compound & symmetry & system & theory & surface energy per unit area [J/m2] \\
\hline
Al2 Co1 & P-3m1, no. 164 & (11-20)-oriented surface, 4.1 Å thin film & PBEsol & 1.77 \\
Au1 Cu1 Sn8 & C222, no. 21 & (0 1 0)-oriented surface, 18.3 Å thin film & PBE & 0.34 \\
HfNbCN & R3m & (11-20) surface, 9.5 Å film & PET-OMAD-S (machine-learned potential) & 3.04 \\
Al3 Ni1 Pt1 & P3m1, no. 156 & (11-20)-oriented surface, 8.2 Å thin film & PBEsol & 1.71 \\